[r2SCAN on r2SCAN+rVV10 geometries] SiO2(101) (α-cristobalite, single SiOH: 4.9 nm⁻²), P atom (in C4H12N2P; bonded to 2 N, and to O of the surface) of the adsorbed product of the step O-H* + P(NMe2)3 → O-P(NMe2)2* + HNMe2, surface concentration Γ = 0.61 nm⁻² (remark: the product may have lower forms): ground-state q_Bader(P) = 2.19 e, P Bader charge (core-hole state, incl. hole charge) = 1.84 e, number of electrons gained by the adsorbate on core-hole formation from Bader analysis, which overestimates the charge transfer = 0.36
[r2SCAN on r2SCAN+rVV10 geometries] clean InP(110) surface, surface P atom (bonded to 3 In, and to Al of the adsorbate; 0.1 Å below the adsorbate-free surface's top heavy atom; one of 2 alike) beside the adsorbed product of the step AlMe3 → AlMe2* + Me*, surface concentration Γ = 0.68 nm⁻² (remark: the product may have lower forms): ground-state q_Bader(P) = -1.18 e, P Bader charge (core-hole state, incl. hole charge) = -1.09 e, range of initial-state P 2p3/2 core-level shifts among like atoms (max − min) = 0.25 eV